At the LDA level, Al$_3$InN$_2$PAs in P1, no. 1 shows a mixing energy relative to In$_4$N$_2$PAs and Al$_4$N$_2$PAs in the I$\bar{4}$ structure of -5.192 meV per atom.
According to HSE06, Al2In2N2PAs in P1 has a mixing energy relative to In$_4$N$_2$PAs and Al$_4$N$_2$PAs in the I$\bar{4}$ structure of -12.27 meV per atom.